1. monoclinic AgCu$_{5}$O$_{2}$ (space group Cm): MACE-MPA-0 (machine-learned potential) (remark: doubtful: the cell and its end members may not have kept one structure) E$_{mix}$ (ref. Ag$_{3}$O and Cu$_{3}$O, both P-31m) 7.725 meV atom⁻¹